Simulation summary

r2SCAN+rVV10 predicts that InAlAg₂Te₄ (I4̄, #82) (remark: doubtful: it includes the strain energy of another functional's geometry) has an alloy formation enthalpy from the I4̄2d parent compounds AgInTe₂ and AgAlTe₂ of 0.396 meV atom⁻¹.